Computed values

IMoS (space group F4̄3m) | r2SCAN with spin-orbit coupling | r²SCAN valence-band split-off gap Δso: 0.020 eV | r2SCAN spin splitting at the valence band maximum: 1 meV | conduction-band-edge spin splitting calculated with r²SCAN: 0.000 meV | r2SCAN Rashba coefficient αR at the CBM: 0.04 eV Å | valley splitting at the valence band maximum (r2SCAN): 0.000 meV
TiAl3-type Pd3Tl (space group I4/mmm) | linear response in r2SCAN | r2SCAN electron-phonon coupling strength: 0.13
CaP₂Rh₂ (space group I4/mmm), compare: structure | BEEF-vdW against the same structure | BEEF-vdW energy difference, this structure minus the lower one in its trial report: 12 meV/atom
O₆Pb₂SbSc (space group R3) | a calculation of effective masses (r2SCAN on HSE06's structure, without spin-orbit coupling) | r²SCAN mean hole effective mass mh*: 0.88 mₑ | electron effective mass for density of states calculations: 3.87 mₑ | electron effective mass in the lightest direction: 0.93 mₑ | largest principal value of the conduction-band effective mass tensor: 1.00 mₑ | splitting between the lowest and next conduction bands at the conduction band minimum: 0.77 eV | density of states effective mass of holes mdh: 0.84 mₑ
Sb₂Th (space group P4/nmm) | r2SCAN, from the optical spectrum | plasma frequency ωp of the free electrons: 4.49 eV
PbUO4 (space group R-3m) | r2SCAN+rVV10 | formation energy from the elements: -2.69 eV atom⁻¹
Sb3AsO6 (space group P-1) | r2SCAN+rVV10 | crystallographic density Dx: 5.35 g/cm³ | decomposition energy (negative if stable): 18 meV/atom | atomisation energy per atom: 4.26 eV atom⁻¹
Sr2SbBr (space group R-3m) | DFT-r2SCAN | formation energy from the elements: -1.71 eV atom⁻¹
Cu₂LiSb₂Y (space group P3̄m1) | DFT-r2SCAN | minimum over directions of the r2SCAN phonon-limited resistivity ρ at room temperature: 39.99 micro-ohm cm
I₂NaO₆Tl (space group R3) | DFT-r2SCAN | crystallographic density Dx: 5.48 g/cm³ | decomposition energy (negative if stable): 18 meV/atom | atomisation energy per atom: 3.01 eV atom⁻¹
ordered Mg₀.₂₅Hg₀.₅Zn₀.₂₅S (space group P4̄m2) | DFT-r2SCAN | total magnetic moment per atom: 0.00 Bohr magnetons per atom
BrMn₂Sb (space group R3̄m) | DFT-HSE06 | computed direct gap Eg^dir: 1.57 eV
BaHSn (space group Cmcm) | DFT-r2SCAN | crystallographic density Dx: 5.18 g/cm³ | decomposition energy (negative if stable): 40 meV/atom | atomisation energy per atom: 3.17 eV atom⁻¹ | total density of states (TDOS) at EF: 0.30 per eV per atom
Cl₄Na₂Pd (space group P4/m) | DFT-r2SCAN | high-frequency dielectric constant: 2.92 | minimum optical vibrational frequency: 49 cm-1 | maximum zone-center phonon frequency with LO-TO splitting: 344 cm-1 | frequency of Na vibrating in phase with its periodic images: 122 cm-1
O₈SnTa₂Zn (space group P2) | DFT-r2SCAN | formation energy from the elements: -2.56 eV atom⁻¹
AsTlZn (space group P6₃/mmc) | DFT-r2SCAN | total magnetic moment per atom: 0.00 Bohr magnetons per atom
LiNOSi (space group Pnma) | DFT-r2SCAN | atomic volume: 9.8 Å3/atom
Co₄P₁₀Si₂Sr (space group Pnnm) | DFT-HSE06 | computed band-gap energy: 0.13 eV
H₇IrSr (space group P2₁2₁2₁) | DFT-r2SCAN | crystallographic density Dx: 5.47 g/cm³ | decomposition energy (negative if stable): -16 meV/atom | atomisation energy per atom: 3.25 eV atom⁻¹
GeSi (space group P63mc) | r2SCAN, averaged at 300 K | mean hole effective mass mh*: 0.41 mₑ
Br₂Na₂PbSe (space group I4/mmm) | DFT-r2SCAN | electron effective mass for density of states calculations: 0.89 mₑ | electron effective mass in the lightest direction: 0.13 mₑ | largest principal value of the conduction-band effective mass tensor: 14.92 mₑ | splitting between the lowest and next conduction bands at the conduction band minimum: 0.75 eV | density of states effective mass of holes mdh: 1.08 mₑ | lowest hole effective mass in any crystal direction: 0.12 mₑ
B₂S₃ (space group P2₁/c) | r2SCAN+rVV10 | computed band-gap energy: 2.26 eV [measured: B2S3 (phase not stated): band gap 3.7 eV]
AsAuSn (space group Cc) | optB86b-vdW | total magnetic moment per atom: 0.00 Bohr magnetons per atom
Al₂As₂MgS₂Se₂ (space group P3̄m1) | DFT-HSE06 | computed band-gap energy: 1.61 eV